First-principles data

α-cristobalite SiO2(101) with 4.9 single silanols per nm², band of the O-H stretch of OH bonded to Si (2 modes per cell) at the reacting site before the step Mo(CO)6 → Mo(CO)5* + CO, 1.6 nm² cell
functional: r2SCAN+rVV10
remark: such values missed their lab check in r2SCAN+rVV10
harmonic wavenumber (intensity-weighted mean): 3773 cm-1
anharmonic wavenumber (Morse estimate): 3582 cm-1
harmonic wavenumber with D in place of H: 2748 cm-1

gaseous SrF2⁺, doublet, cation of: strontium difluoride
functional: ωB97X-D3(BJ)
harmonic wavenumber (mode 1 of 3 in ascending order): 278 cm-1
harmonic wavenumber (mode 2 of 3 in ascending order): 356 cm-1
harmonic wavenumber (mode 3 of 3 in ascending order): 489 cm-1

Si(100)-(2×1), with one H on each dimer atom, band of the antisymmetric deformation of CH3 bonded to Al (4 modes per cell) at the reacting site after the step Si-H* + AlMe3 → Si-AlMe2* + CH4, 1.2 nm² cell
functional: GGA-PBEsol
remark: the product may have lower forms
harmonic wavenumber (intensity-weighted mean): 1362 cm-1

gaseous AuCl3⁻, doublet, anion of: gold trichloride
functional: ωB97X-D3(BJ)
harmonic wavenumber (mode 1 of 6 in ascending order): 78 cm-1
harmonic wavenumber (mode 2 of 6 in ascending order): 98 cm-1
harmonic wavenumber (mode 3 of 6 in ascending order): 105 cm-1
harmonic wavenumber (mode 4 of 6 in ascending order): 274 cm-1
harmonic wavenumber (mode 5 of 6 in ascending order): 323 cm-1
harmonic wavenumber (mode 6 of 6 in ascending order): 340 cm-1

Si0.5Ge0.5(100)-(2×1), with one H on each dimer atom, band of the umbrella of CH3 bonded to Si (3 modes per cell) at the reacting site after the step Si-H* + SiMe3(NMe2) → Si-SiMe3* + HNMe2, 1.2 nm² cell
functional: GGA-PBEsol
remark: one random arrangement of the alloy; the product may have lower forms
harmonic wavenumber (intensity-weighted mean): 1200 cm-1

clean monoclinic HfO2(-111) surface, band of the umbrella of CH3 bonded to N (mixed with the antisymmetric deformation of CH3 bonded to N; 2 modes per cell) at the reacting site after the step SiMe3(NMe2) → SiMe3* + NMe2*, 1.3 nm² cell
functional: rev-vdW-DF2
remark: such values missed their lab check in r2SCAN+rVV10; the product may have lower forms
harmonic wavenumber (intensity-weighted mean): 1394 cm-1

α-Al2O3(0001) (hydroxylated, bridging OH: 15.3 nm⁻²), band of the O-H stretch of OH bonded to two Al (the lower in wavenumber of 2 such; 7 modes per cell), 1.4 nm² cell
functional: r2SCAN+rVV10
remark: such values missed their lab check in r2SCAN+rVV10
harmonic wavenumber (intensity-weighted mean): 3808 cm-1
anharmonic wavenumber (Morse estimate): 3620 cm-1
harmonic wavenumber with D in place of H: 2770 cm-1

Ge(100)-(2×1):H,OH (one of each per dimer, OH at the same end of every dimer in a row), band of the bend of GeH bonded to three Ge (2 modes per cell) at the reacting site before the step O-H* + MoO2Cl2 → O-MoO2Cl* + HCl, 1.3 nm² cell
functional: r2SCAN+rVV10
harmonic wavenumber (intensity-weighted mean): 546 cm-1
harmonic wavenumber with D in place of H: 390 cm-1